Calculations on Nb2Ta2AlGa [P-6m2, no. 187] (superlattice with a 1 + 1 repeat) with MN12-SX yield a calculated energy gap of 0.00 eV.
With BEEF-vdW, we obtain for NaCuMnTeSe [P3m1] (1 + 1 superlattice) (remark: doubtful: the gap is so narrow that the bands may be inverted) a me* of 0.09 m_e.
Calculations on MnPd2Si [Cmcm, no. 63] with PBEsol yield an enthalpy of formation of -0.46 eV atom⁻¹.
Calculations on Cu3Ni3Sn2 [P-6m2, no. 187] (superlattice with a 1 + 1 repeat) with LDA yield an enthalpy of formation of -0.11 eV atom⁻¹.